Formula & Space group & Case & Theory & Remark & Result \\
\hline
HfTiPd & No. 129 & - & DFT (r2SCAN) & - & density ρ 10.46 g/cm3; average distance from each atom to its closest neighbor 2.781 Å; lattice constant a 3.183 Å; c lattice constant 10.43 Å; average of the 13 shortest interatomic distances from the Pd site 2.954 Å \\
SrMgTiPt$_{2}$ & No. 119 & - & vdW-DF2 & - & enthalpy of formation -0.97 eV atom⁻¹ \\
CdAlAsSe & R3m & - & evGW@r2SCAN & - & computed bandgap energy 2.36 eV \\
LiYTe2 & I41/amd & - & HSEsol+SOC & - & computed bandgap energy 1.10 eV \\
MgV$_{2}$F$_{6}$ & No. 12 & - & r2SCAN+D3(BJ) & not the ground state & largest single-site spin moment (m$_{max}$) 2.423 Bohr magnetons \\
Sc$_{2}$Ru$_{2}$Al & No. 71 & ε$_{biax}$ = +1.6% in the (001) plane, all other strains zero & PET-OMat-S (machine-learned potential) & without LO-TO splitting & maximum zone-center phonon frequency (no LO-TO splitting) 346 cm⁻¹ \\
Cs$_{2}$ScInBr$_{6}$ & No. 148 & - & optPBE-vdW & - & minimum optical phonon frequency ω$_{min}$ at the Γ point (imaginary modes negative) 18.11 cm⁻¹ \\
In$_{5}$AlAs$_{6}$ & No. 146 & - & DFT-PBEsol & - & elastic stiffness coefficient c$_{44}$ 22.69 GPa; VRH Poisson's ratio 0.294; Vickers hardness H$_{V}$ from an empirical formula 4.140 GPa; polycrystalline P-wave velocity 4.193 km/s; isotropic aggregate V$_{S}$ 2.264 km/s; elastic-constant Debye temperature T$_{D}$ 250.2 K \\